Within transition-state theory on HSE06-D3(BJ)//r²SCAN+rVV10, the reaction O-H* + Ta(NMe2)5 → O-Ta(NMe2)4* + HNMe2 (Ta(NMe2)5 = pentakis(dimethylamido)tantalum) at a full inhibitor layer of (dimethylamino)trimethylsilane (bound by SiMe3(NMe2) + H* → SiC3H9* + C2H7N; 0.7 per nm²) on methylated amorphous SiO$_2$ with 2.8 × 10¹⁴ Si-CH$_3$/cm² and 1.4 × 10¹⁴ OH/cm² (SiOCH model) (A = 1.45 nm², P = 10 Pa) (remark: not checked against measurements; one patch of a glass that a learned potential made; the slab may have a lower form; with estimated vibrations) is found to have a Arrhenius activation energy of the reaction from the adsorbed state (250 °C) of 0.94 eV, a log10 of the rate constant of the reaction from the adsorbed state in s⁻¹ (250 °C) of 4.8, a log10 of the reverse rate constant in s⁻¹ (250 °C) of 4.8 and a log10 of the reaction probability per collision (250 °C) of -7.3.
The reaction [CH3O]* + Ru(PhEt)(Et-chd) → [CH3O]Ru(PhEt)* + Et-chd (Ru(PhEt)(Et-chd) = (1-ethyl-1,4-cyclohexadiene)(ethylbenzene)ruthenium) at a full inhibitor layer of trimethoxy(propyl)silane (bound by Si(nPr)(OMe)3 → SiC5H13O2* + CH3O*; 1.7 per nm²) on clean (100) surface of TiN (A = 1.78 nm², P = 10 Pa) was studied in transition-state theory on rev-vdW-DF2//r²SCAN+rVV10 (remark: not checked against measurements; a spectator ligand has slipped on or left its metal; from a constrained structure, not a true saddle; its electronic state is in doubt; with estimated vibrations), where its Arrhenius activation energy of the reaction from the adsorbed state (250 °C) equals 2.53 eV and its log10 of the rate constant of the reaction from the adsorbed state in s⁻¹ (250 °C) equals -10.4.
Within transition-state theory on optB88-vdW//r²SCAN+rVV10, the reaction O-H* + Hf(NMe2)4 → O-Hf(NMe2)3* + HNMe2 (Hf(NMe2)4 = tetrakis(dimethylamido)hafnium) at a full inhibitor layer of 2,2,6,6-tetramethyl-3,5-heptanedione (enol) (bound by Hthd + OH* → C11H19O2* + H2O; 1.7 per nm²) on a-HfO$_2$ (6.7 OH/nm²) (A = 1.19 nm², P = 10 Pa) (remark: not checked against measurements; a surface atom is drawn up, over an unknown barrier; an unconfirmed saddle; one patch of a glass that a learned potential made; with estimated vibrations) is found to have a Arrhenius activation energy of the reaction from the adsorbed state (250 °C) of 1.86 eV, a log10 of the rate constant of the reaction from the adsorbed state in s⁻¹ (250 °C) of -8.0, a log10 of the reverse rate constant in s⁻¹ (250 °C) of 8.8 and a log10 of the reaction probability per collision (250 °C) of -19.4.
Within transition-state theory on rev-vdW-DF2//r²SCAN+rVV10, the reaction [C2H5S]* + HfCl4 → Cl* + [C2H5S]HfCl3 at a full inhibitor layer of diethyl sulfide (bound by Et2S → C2H5S* + C2H5*; 2.5 per nm²) on clean Ru(0001) (A = 1.57 nm², P = 10 Pa) (remark: not checked against measurements; from a constrained structure, not a true saddle; the products lie above the transition state; with estimated vibrations) is found to have a Arrhenius activation energy of the reaction from the adsorbed state (250 °C) of 1.98 eV, a log10 of the rate constant of the reaction from the adsorbed state in s⁻¹ (250 °C) of -6.0 and a log10 of the reaction probability per collision (250 °C) of -10.7.